Computed values

amorphous Ga-Zn oxide (Ga:Zn = 1:5), O atom (bonded to 4 Zn; 3.01 Å from the defect) at an O vacancy holding one H (charge +1; as H on metal; the missing O was bonded to 4 Zn; nearest metals Zn at 1.8 Å, Zn at 1.9 Å, Zn at 2.6 Å, Zn at 2.7 Å and Zn at 3.1 Å) / LAK on r2SCAN geometries (remark: such values missed their lab check; a learned potential made the glass) / quadrupole coupling C_Q of ¹⁷O -1.77 MHz
amorphous In-Ga-Zn oxide (In:Ga:Zn = 3:2:1), O atom (bonded to 1 In, 1 Ga and 1 Zn; 3.72 Å from the defect) at an O vacancy (charge +2; the missing O was bonded to 1 Ga and 3 Zn; nearest metals Zn at 2.4 Å, Zn at 2.5 Å, Zn at 2.6 Å, Ga at 2.7 Å and In at 3.1 Å) / HSE06 on r2SCAN geometries (remark: such values missed their lab check; a learned potential made the glass) / quadrupole coupling C_Q of ¹⁷O 5.25 MHz
InGaZnO$_4$ in a low-density amorphous state at 5.24 g/cm³, O atom (bonded to 1 In, 1 Ga and 1 Zn; 3.94 Å from the defect) at interstitial H (charge +1; as a hydroxyl; nearest metals Zn at 2.5 Å, Zn at 2.6 Å, Ga at 3.3 Å, Zn at 3.4 Å and In at 3.4 Å) / LAK on r2SCAN geometries (remark: such values missed their lab check; a learned potential made the glass; includes a lasting rearrangement of the glass) / quadrupole coupling C_Q of ¹⁷O 4.53 MHz
a-In-Ga-O (cation ratio In:Ga = 2:1), O atom (bonded to 2 In and 1 Ga; to 3 In and 1 Ga without the defect; 2.98 Å from the defect) at interstitial H (charge -1; as a hydroxyl; nearest metals In at 2.8 Å, In at 2.8 Å, In at 3.0 Å, In at 3.0 Å and In at 3.2 Å) / LAK on r2SCAN geometries (remark: such values missed their lab check; a learned potential made the glass; metals trap two of the electrons, and in HSE06 such forms are almost never as stable as charge +1; includes a lasting rearrangement of the glass) / quadrupole coupling C_Q of ¹⁷O 5.37 MHz
amorphous 2:3:1 indium-gallium-zinc oxide, O atom (bonded to 2 In and 1 Ga; 2.98 Å from the defect) at interstitial H (charge -1; as a hydroxyl; nearest metals In at 2.6 Å, In at 2.7 Å, In at 2.7 Å, In at 2.8 Å and In at 2.9 Å) / HSE06 on r2SCAN geometries (remark: such values missed their lab check; a learned potential made the glass; it may ionize in a larger cell; metals trap two of the electrons, and in HSE06 such forms are almost never as stable as charge +1; includes a lasting rearrangement of the glass) / quadrupole coupling C_Q of ¹⁷O 4.54 MHz
a-Ga-Zn-O (cation ratio Ga:Zn = 2:1), O atom (bonded to 2 Ga and 1 Zn at 1.81 to 2.06 Å), defect-free, quenched sample 8 / HSE06 on r2SCAN geometries (remark: such values missed their lab check; a learned potential made the glass) / quadrupole coupling C_Q of ¹⁷O 5.18 MHz
amorphous 1:4:1 indium-gallium-zinc oxide, O atom (bonded to 1 In and 2 Ga; 3.59 Å from the defect) at interstitial H (charge +1; as a hydroxyl; nearest metals Ga at 2.3 Å, Ga at 2.6 Å, In at 2.7 Å, Zn at 3.0 Å and Ga at 3.2 Å) / DFT-r2SCAN (remark: such values missed their lab check; a learned potential made the glass) / quadrupole coupling C_Q of ¹⁷O 5.05 MHz / field-gradient asymmetry η 0.47
a-In-Zn-O (cation ratio In:Zn = 1:5), O atom (bonded to 1 In and 3 Zn; to 2 In and 2 Zn without the defect; 1.85 Å from the defect) at interstitial H (charge -1; as a hydroxyl; nearest metals Zn at 2.3 Å, Zn at 2.5 Å, Zn at 2.5 Å, Zn at 2.5 Å and In at 2.8 Å) / HSE06 on r2SCAN geometries (remark: such values missed their lab check; a learned potential made the glass; it may ionize in a larger cell; metals trap two of the electrons, and in HSE06 such forms are almost never as stable as charge +1; includes a lasting rearrangement of the glass) / quadrupole coupling C_Q of ¹⁷O 2.89 MHz
a-Ga-Zn-O (cation ratio Ga:Zn = 5:1), O atom (bonded to 3 Ga; 2.08 Å from the defect) at an O vacancy (charge 0; the missing O was bonded to 3 Ga; nearest metals Ga at 1.6 Å, Ga at 1.7 Å, Ga at 2.1 Å, Zn at 2.8 Å and Ga at 3.0 Å) / DFT-r2SCAN (remark: such values missed their lab check; a learned potential made the glass) / quadrupole coupling C_Q of ¹⁷O 5.07 MHz / field-gradient asymmetry η 0.66
amorphous In-Ga-Zn oxide (In:Ga:Zn = 3:1:1), O atom (bonded to 3 In and 1 Zn; 3.77 Å from the defect) at interstitial H (charge -1; as H on metal; nearest metals Zn at 1.6 Å, In at 1.9 Å, In at 3.0 Å, In at 3.4 Å and In at 3.5 Å) / LAK on r2SCAN geometries (remark: such values missed their lab check; a learned potential made the glass; usually not the lowest form at this charge; the sign means little, as η is near 1) / quadrupole coupling C_Q of ¹⁷O 0.74 MHz
amorphous In-Zn oxide (In:Zn = 2:1), O atom (bonded to 3 In and 1 Zn; 3.95 Å from the defect) at an O vacancy holding one H (charge +1; as H on metal; the missing O was bonded to 3 In and 1 Zn; nearest metals Zn at 2.0 Å, In at 2.1 Å, In at 2.2 Å, In at 2.8 Å and In at 3.5 Å) / DFT-r2SCAN (remark: such values missed their lab check; a learned potential made the glass) / quadrupole coupling C_Q of ¹⁷O 3.13 MHz / field-gradient asymmetry η 0.41
a-Ga-Zn-O (cation ratio Ga:Zn = 1:1), O atom (bonded to 1 Ga and 3 Zn; 3.26 Å from the defect) at an O vacancy with one H 2.4 Å away (charge -1; as H on metal; the missing O was bonded to 1 Ga and 2 Zn; the metals nearest to the vacant site are Ga at 1.4 Å, Zn at 1.6 Å, Zn at 1.7 Å, Ga at 3.3 Å and Ga at 3.4 Å) / HSE06 on r2SCAN geometries (remark: such values missed their lab check; a learned potential made the glass; metals trap two of the electrons) / quadrupole coupling C_Q of ¹⁷O -2.41 MHz